First-principles data

PBEsol predicts that the band of the bend of CH bonded to two C and Hf (the 2nd highest in wavenumber of 5 such; 2 modes per cell) at the reacting site after the step O-Hf(C5H5)2Cl* + H2O → O-Hf(C5H5)2(OH)* + HCl (earlier: HfCp2Cl2 binds at O-H and loses Cl as HCl) on Q³ α-cristobalite SiO2(101) surface (4.9 SiOH nm⁻²) (1.6 nm² cell) (remark: not checked against measurements; another conformer than in r2SCAN+rVV10; the product may have lower forms) has an infrared intensity (per cell, field normal to the surface) of 0.0 km/mol. rev-vdW-DF2 predicts that the band of the bend of SiH bonded to two Ge and Si (one mode per cell) at the reacting site after the step SiH2* → SiH* + H* (bridging neighbouring atoms of two dimers in one row (Ge and Ge)) on Si(001)-2×1 surface with an Ge top layer, clean apart from the reacting site (2.4 nm² cell) (remark: not checked against measurements; the product may have lower forms) has an infrared intensity (per cell, field normal to the surface) of 0.0 km/mol. r²SCAN+rVV10 predicts that the band of the wag of NH2 bonded to two Rh (2 modes per cell) at the reacting site after the step N2H4 → NH2* + NH2* (N2H4 dissociates at its N-N bond) on bare rhodium (111) substrate (1.0 nm² cell) (remark: not checked against measurements; the product may have lower forms) has an infrared intensity (per cell, field normal to the surface) of 0.0 km/mol. PBEsol predicts that the band of the rock of CH3 bonded to Si (the highest in wavenumber of 3 such; 3 modes per cell) at the reacting site after the step O-H* + SiMe3(NMe2) → O-SiMe3* + HNMe2 on β-Si3N4(0001) with OH and NH coverages of 6.0 and 6.0 nm⁻² (1.5 nm² cell) (remark: not checked against measurements; the product may have lower forms; rough, from few k-points) has an infrared intensity (per cell, summed over both in-plane directions) of 320 km/mol. r²SCAN+rVV10 predicts that the band of the symmetric Zn-C stretch of CH3 bonded to two Zn (one mode per cell) at the reacting site after the step AlMe2* → AlMe* + Me* (earlier: AlMe3 monomer dissociates at its bond to Me) on uncovered amorphous InGaZnO4 (1.2 nm² cell) (remark: not checked against measurements; one small patch, and a learned potential made the glass; the product may have lower forms) has an infrared intensity (per cell, field normal to the surface) of 5.5 km/mol. r²SCAN+rVV10 predicts that the band of the bend of OH bonded to two Hf (the 2nd highest in wavenumber of 5 such; one mode per cell) at the reacting site after the step O-H* + TiCl4 → O-TiCl3* + HCl on hydroxylated (-111) face of monoclinic-phase HfO2 with singly coordinated OH at 2.3 nm⁻² and bridging OH at 2.3 nm⁻² (1.3 nm² cell) (remark: not checked against measurements; the product may have lower forms) has an infrared intensity (per cell, field normal to the surface) of 2.3 km/mol. r²SCAN+rVV10 predicts that the band of the symmetric Mo-Cl stretch of Cl bonded to two Mo (one mode per cell) at the reacting site after the step MoCl5 → MoCl4* + Cl* on bare molybdenum (110) substrate (1.1 nm² cell) (remark: not checked against measurements; the product may have lower forms) has an infrared intensity (per cell, field normal to the surface) of 0.0 km/mol.